Task: estimate the PBEsol+D3(BJ) result for ordered In0.75Ga0.25Te0.5Se0.5 in R3m (-1.2% biaxial strain in the (0001) plane).
Answer: calculated energy gap 0.19 eV